{"formula": "bond-breaking step Si2H6* → SiH3SiH2* + H* on bromine-precovered molybdenum (110), 3.6 Br nm⁻²", "case": "A = 1.12 nm²", "xc": "r2SCAN+rVV10//rev-vdW-DF2", "remark": "the same calculation in rev-vdW-DF2 missed its lab check on clean surfaces' barriers; an adsorbate has partly split; it may split as it lands; a reactant or product has no intact minimum; further bonds break past the saddle", "barrier height from the adsorbed reactant to the transition state [eV]": 0.04}
{"formula": "elemental rhodium (Rh)", "sg": "Fm-3m, #225", "case": "substitutional-interstitial Cl-O pair (Cl on the Rh site), supercell of 108 sites, d_pair = 3.10 Å, no host neighbors in common, CN(O–Rh) = 4", "xc": "r2SCAN", "relaxation volume change ΔV_rel on pairing [Å^3]": 0.2, "greatest distance moved by a host atom [Å]": 0.29, "Bader charge on Cl [e]": -0.41, "closest Cl-Rh contact [Å]": 2.38, "displacement of Cl from the ideal lattice site [Å]": 0.46, "Bader charge on O [e]": -0.86}
{"formula": "bare, unpassivated (10-10) GaN", "case": "Ti atom (bonded to 4 N, and to N of the surface) of intact adsorbed Ti(NMe2)4, at a coverage of 1.01/nm²", "xc": "r2SCAN ΔSCF on r2SCAN+rVV10 geometries", "remark": "its lab check passed, but had no case like this; partly dissociated, with a bond stretched by over 18%; its calibration, in a metal, may not carry over; less sure, as electrons probably drifted into a level that the hole pulls down; less sure for a transition metal in a compound", "binding energy Eb of the titanium 2p3/2 level with respect to the vacuum level of the surface without adsorbates (calibrated to one measured line) [eV]": 461.54}
{"formula": "reaction HI* → H* + I* on Ru(0001) precovered with 1.9 (MeCp) per nm²", "case": "A = 1.59 nm²", "xc": "rev-vdW-DF2", "I-H separation at the saddle point for the dissociating bond [Å]": 1.81, "magnitude of the imaginary vibrational wavenumber at the saddle point, slab kept rigid [1/cm]": 461, "net Bader charge of the adsorbate at the transition state [e]": -0.05, "zero-point energy contribution to the forward activation barrier [eV]": -0.02}
{"formula": "single Na_ad on Si(111) with all top-layer Si atoms singly Cl-terminated", "xc": "transition-state theory on HSE06//r2SCAN+rVV10 with r2SCAN+rVV10's prefactor", "remark": "the same calculation in r2SCAN+rVV10 missed its lab check on barriers; the program warned about an electronic state; may depend on the cell and k-mesh", "surface-diffusion hop rate per path, lowest-barrier direction, 25 °C [s⁻¹]": 7.1e+09, "surface-diffusion hop rate per path, lowest-barrier direction, 100 °C [s⁻¹]": 2.5e+10, "surface-diffusion hop rate per path, lowest-barrier direction, 250 °C [s⁻¹]": 1.1e+11}
{"formula": "O interstitial at the SiO2/Si0.75Ge0.25(001) interface (Si0.75Ge0.25 strained to Si)", "case": "3.7 Å into the amorphous SiO2 from interface 2, bonded to 1 O + 1 Si at charge 0, bonded to 2 Si at charge -2, Fermi level at the VBM of Si0.75Ge0.25, against O2 molecules", "xc": "r2SCAN", "remark": "one site in one model; the defect moves or rebonds away from this site; not checked against measurements", "formation energy of the defect with charge q = -2 [eV]": 1.18}
{"formula": "germanium (Ge)", "case": "P(Ge)-As(Ge) complex, spin-polarized, total moment 1 μB at charge state +1 and 0 μB at charge state 0, not the lowest-energy structure but a metastable one at charge state 0", "xc": "r2SCAN", "remark": "the pair isn't bound at some charges; such values missed their lab check", "reorganization energy in charge state +1, from the optimized geometry of charge state 0 [eV]": 0.12, "Huang–Rhys factor in charge state +1, starting from the geometry of charge state 0": 7.4, "effective phonon energy at charge +1, +1/0 configuration coordinate [meV]": 16, "effective phonon energy at charge 0, +1/0 configuration coordinate [meV]": 12}
{"formula": "4H-carborundum", "sg": "P63mc, #186", "case": "S(C)-Mg(Si) complex, 4H, 0 charge state, an Si site coordinated by 4 C (1.88–1.89 Å) and an C site coordinated by 4 Si (1.89 Å)", "xc": "r2SCAN", "remark": "such values missed their lab check", "initial-state contribution to the C 1s XPS binding-energy shift from the pristine crystal, averaged over 3 atoms 2.4 Å from the defect centre [eV]": -1.28, "initial-state contribution to the Si 2p XPS binding-energy shift from the pristine crystal, averaged over 3 atoms 2.8 Å from the defect centre [eV]": 0.64, "initial-state contribution to the C 1s XPS binding-energy shift from the pristine crystal, averaged over 4 atoms 3.3 Å from the defect centre [eV]": 0.23, "initial-state contribution to the Si 2p XPS binding-energy shift from the pristine crystal, averaged over 3 atoms 3.7 Å from the defect centre [eV]": -0.31, "defect-induced change in the 1s binding energy of one carbon atom 3.8 Å from the center of the defect (initial-state model, relative to the perfect crystal) [eV]": 0.08, "defect-induced change in the 1s binding energy of one carbon atom 4.2 Å from the center of the defect (initial-state model, relative to the perfect crystal) [eV]": 0.32}
{"formula": "an N vacancy with added F near the interface of pseudomorphic Al0.25Ga0.75N on GaN(0001)", "case": "1.0 Å into the Al0.25Ga0.75N from interface 1, the Ga face, (0001), of GaN against Al0.25Ga0.75N", "xc": "HSE06", "remark": "one site in one model; not checked against measurements", "energy required to remove the F atom to a free neutral atom at fixed defect charge +2 [eV]": 6.19, "energy required to remove the F atom to a free neutral atom at fixed defect charge +1 [eV]": 3.66, "energy required to remove the F atom to a free neutral atom at fixed defect charge 0 [eV]": 4.27, "binding energy relative to an isolated F atom (positive if bound) with the Fermi level at the valence band maximum of GaN [eV]": 5.68, "binding energy with respect to free atomic fluorine for a mid-gap Fermi level in GaN (positive means favourable) [eV]": 5.01, "energy released on binding a free F atom with the Fermi level at the bottom of the GaN conduction band [eV]": 4.26}
{"formula": "crystalline InGaZnO4 (R3m) containing 7.7×10²⁰ cm⁻³ of substitutional La on 6.25% of the Zn positions", "case": "gallium and zinc occupying different crystal layers, neutral dopant superlattice, r2SCAN cell parameters of the undoped host, SOC excluded", "xc": "LAK on r2SCAN geometries", "remark": "the same calculation in HSE06 missed its lab check", "Fermi level with the valence band maximum set to zero [eV]": 3.037, "optical band gap widening [eV]": 1.067, "m*e,opt [m₀]": 0.400, "Drude plasma frequency [eV]": 1.63}
{"formula": "MoO2Cl2 adsorbed on Si-terminated Mo3Si(110) precovered with 14.8 H per nm²", "case": "1.35 nm² cell", "xc": "rev-vdW-DF2", "remark": "the layer rearranges into a higher form than its reference, and a lower one may exist; an adsorbed state may be short-lived", "Bader charge on the adsorbate (net) [e]": -2.58, "work function change upon adsorption, ΔΦ [eV]": 0.12, "highest unscaled harmonic adsorbate frequency ω_max [1/cm]": 683}
{"formula": "amorphous InGaZnO4", "case": "Ga atom (bonded to 4 O; to 5 O without the defect; 3.23 Å from the defect) at an O vacancy with one H 2.2 Å away (charge -1; as H on metal; the missing O was bonded to 1 Ga and 2 Zn; the metals nearest to the vacant site are Zn at 1.6 Å, Ga at 1.7 Å, Zn at 1.7 Å, Zn at 2.7 Å and Zn at 3.3 Å)", "xc": "r2SCAN", "remark": "such values missed their lab check; a learned potential made the glass; it may ionize in a larger cell; metals trap two of the electrons, and in HSE06 such forms are almost never as stable as charge +1", "⁷¹Ga quadrupolar coupling constant C_Q [MHz]": -12.5, "electric field gradient asymmetry parameter": 0.71}
{"formula": "amorphous indium gallium oxide with an atomic In:Ga ratio of 2:1", "case": "In atom (bonded to 5 O; 3.97 Å from the defect) at an O vacancy (charge +2; the missing O was bonded to 3 In and 1 Ga; nearest metals In at 2.4 Å, Ga at 2.5 Å, In at 2.5 Å, In at 2.6 Å and Ga at 3.3 Å)", "xc": "HSE06 on r2SCAN geometries", "remark": "such values missed their lab check, which had only other elements; a learned potential made the glass; includes a lasting rearrangement of the glass", "¹¹⁵In C_Q [MHz]": -296}
{"formula": "anatase TiO2 with 1 Zn for Ti and 2 Sb for Ti in 16 formula units", "case": "lowest arrangement found, stress-free, space group C2", "xc": "r2SCAN+rVV10", "remark": "not checked against measurements", "effective coordination number of Ti": 5.9, "Δr_max(Ti) from the ideal site [Å]": 0.09, "mean Zn–X distance (X = bonded atom) [Å]": 2.060, "shortest Zn bond length [Å]": 2.019, "effective coordination number of Zn": 5.8, "Δr_max(Zn) from the ideal site [Å]": 0.02}
{"formula": "Ta2C", "sg": "P-3m1", "case": "dissolved Ca, rich limits set by the pure elements or spontaneous vacancies, ignoring other compounds", "xc": "PBEsol on r2SCAN geometries", "remark": "the same calculation in r2SCAN missed its lab check", "Q (V_Ta mechanism, equilibrium, Ta-rich, from the most stable site) [eV]": 8.46, "equilibrium activation energy for diffusion by the Ta vacancy mechanism, relative to its most stable site (C-rich limit) [eV]": 7.46}
{"formula": "vanadium(III) nitride (VN)", "sg": "P-6m2, #187", "case": "Mo(i)", "xc": "PBEsol on r2SCAN geometries", "remark": "not checked against measurements; it pushes an atom of V off its site", "solution energy of Mo relative to bulk Mo [eV]": 10.64}
{"formula": "substitutional Ag on the Ti site in amorphous Ru50Ti50", "case": "site-averaged", "xc": "RPBE on r2SCAN geometries", "remark": "not checked against measurements; a learned potential made the glass; only 1 site gave a value; sites were chosen for an easy hop of the host's atom", "solute–vacancy binding energy for an adjacent Ti vacancy (positive = attraction) [eV]": 0.13, "Em (hop into adjacent Ti vacancy) [eV]": 0.56}
{"formula": "Cu in place of one Si atom 2.6 Å below the Si/Ti-terminated Ti5Si3(0001) surface", "xc": "RPBE on rescaled rev-vdW-DF2 geometries", "remark": "the same calculation in rev-vdW-DF2 missed its lab check on pure metals", "Cu_Si defect formation energy with chemical potentials from solid Cu and solid Si [eV]": 1.89, "energy of segregation from the corresponding site 5.1 Å deep to this site (negative if favorable) [eV]": -0.18}
{"formula": "amorphous gallium zinc oxide with an atomic Ga:Zn ratio of 5:1", "case": "Ga atom (bonded to 5 O; to 4 O without the defect; 3.07 Å from the defect) at interstitial H (charge +1; as a hydroxyl; nearest metals Ga at 2.3 Å, Ga at 2.4 Å, Ga at 2.7 Å, Ga at 2.9 Å and Ga at 3.0 Å)", "xc": "HSE06 on r2SCAN geometries", "remark": "such values missed their lab check; a learned potential made the glass", "⁷¹Ga quadrupolar coupling constant C_Q [MHz]": -26.0}
{"formula": "reaction Al(C2H5)3* → Al(C2H5)2* + C2H5* on Al-terminated γ-TiAl(110) precovered with 6.6 C2H5 per nm²", "case": "A = 1.37 nm²", "xc": "harmonic transition-state theory on optB88-vdW//rev-vdW-DF2", "remark": "the same calculation in rev-vdW-DF2 missed its lab check on clean surfaces' barriers; the surface itself rearranges; an adsorbed state may be short-lived; the barrier may be too high, as the path starts above the reactants' lowest state; the saddle has no imaginary mode on a rigid slab; the layer rearranges into a higher form than its reference, and a lower one may exist; may include a further rebuilding of the surface; may be too fast, as any rise to the separated fragments isn't counted", "log10(kf/s⁻¹) at 200 °C": -27.4, "log10(kf/s⁻¹) at 300 °C": -21.1, "log10(kf/s⁻¹) at 400 °C": -16.6}
{"formula": "α-SiO2 (quartz) (10-10) with 7.6 vicinal Si–OH per nm²", "case": "etch step (*O)SiF3 + HF(g) + NH3(g) → *OH + NH3(g) + SiF4(g) (HF breaking the last Si-O back bond, with NH3 as the proton's relay; once the site has reacted with 2 HF), in-plane cell area of 1.31 nm²", "xc": "HSE06-D3(BJ)//r2SCAN+rVV10 with a ωB97M-V cluster correction", "remark": "not checked against measurements; a proton is already shared or passed in the adsorbed state", "ΔE_ads of the co-adsorbed reactant pair (negative if favorable) [eV]": -1.61}
{"formula": "m-hafnium(IV) oxide", "case": "Se(O), threefold-coordinated O site, neutral charge state, Se relaxed off-site, defect concentration 1 × 10²⁰ cm⁻³", "xc": "HSE06 (partly with r2SCAN force constants) + T-matrix and Boltzmann transport", "remark": "the same calculation in r2SCAN missed its lab check; the host's anharmonic force constants fit less well than usual", "mean phonon-defect scattering rate at 1.5 THz (force-constant perturbation only) [ns⁻¹]": 3.8, "mean phonon-defect scattering rate at 2 THz (force-constant perturbation only) [ns⁻¹]": 17, "mean phonon-defect scattering rate at 3 THz (force-constant perturbation only) [ns⁻¹]": 69, "mean phonon-defect scattering rate at 4 THz (force-constant perturbation only) [ns⁻¹]": 78, "mean phonon-defect scattering rate at 6 THz (force-constant perturbation only) [ns⁻¹]": 130, "mean phonon-defect scattering rate at 8 THz (force-constant perturbation only) [ns⁻¹]": 130}
{"formula": "Nb_i in amorphous Ru80P20", "case": "relaxation started from the biggest holes in the network, averaged over sites", "xc": "r2SCAN", "remark": "not checked against measurements; a learned potential made the glass; other atoms move most in some hops", "saddle-point energy of the lowest-barrier hop relative to bulk Nb [eV]": 1.13}
{"formula": "layered hexagonal AlN with Hf donors on 6.25% of the cation sublattice and compensating metal-site vacancies on 2.08% of it, flat layers imposed", "case": "Al44Hf3N48 SQS supercell, one configuration, coherent with wurtzite (0001) at -3% biaxial strain", "xc": "r2SCAN+rVV10", "effective coordination number of Al": 3.2, "average length of bonds to Al [Å]": 1.765, "effective coordination number of Hf": 4.1, "average length of bonds to Hf [Å]": 1.975, "effective coordination number of N": 3.1, "average length of bonds to N [Å]": 1.772}